First-principles data

r2SCAN gives Ti5Bi (Cmmm) a mean Bader effective charge QB of Ti of 0.40 e and a mean Bader effective charge QB of Bi of -1.61 e. r2SCAN predicts that MnRhAs6 (C2/m) has a NN Rh–As separation of 2.46 Å and a NN Mn–As separation of 2.47 Å. r2SCAN+rVV10 predicts that AgPSe4 (P-1) has an average Bader volume of Ag of 22.3 Å^3, an average Bader volume of P of 14.9 Å^3 and an average Bader volume of Se of 32.5 Å^3. r2SCAN predicts that Na2CaHfH8 (I-4) has a r2SCAN gap without SOC of 2.81 eV. HSE06 gives Ta2TeSe2 (P21/m) a computed bandgap energy of 0.0 eV. r2SCAN+rVV10 gives C15H12CdN4O4 (P-1) an elastic stiffness C44 of 12.3 GPa, an elastic stiffness C55 of 16.3 GPa, an elastic stiffness C66 of 6.7 GPa, an elastic stiffness C14 of 2.9 GPa, an elastic stiffness C15 of 8.3 GPa and an elastic stiffness C16 of 2.2 GPa. HSE06 gives LaBiIn2Te4 (P2/m) a computed Eg (with SOC) of 0.00 eV. r2SCAN predicts that Sr8NiIn2 (C2/m) has an average Bader volume of Sr of 35.9 Å^3, an average Bader volume of Ni of 51.1 Å^3 and an average Bader volume of In of 73.2 Å^3. r2SCAN predicts that ScMn2Al10 (Cmcm) has a Sc 3d partial density of states at the Fermi level per eV per Sc atom of 0.71, a Mn 3d partial density of states at the Fermi level per eV per Mn atom of 0.88 and an Al 3p partial density of states at the Fermi level per eV per Al atom of 0.20. r2SCAN gives CoIr (C2/m) an absolute value of the spin moment μS at the Co site (SOC included) of 2.09 Bohr magnetons, an absolute value of the spin moment μS at the Ir site (SOC included) of 0.52 Bohr magnetons and a total ms (with SOC) of 2.48 μB per formula unit. r2SCAN+SOC gives C8H6CdCl2N4 (Cmcm) a spin splitting ΔEVB of 0.00 meV, a coefficient α of the SOC-induced valence-band spin splitting of 0.00 eV Å, a conduction band spin-splitting energy of 0.00 meV and a spin-splitting strength α in the conduction band of 0.00 eV Å. r2SCAN+rVV10 gives Sc4SbTe3 (Cmmm) a volume per atom of 25 A^3/atom.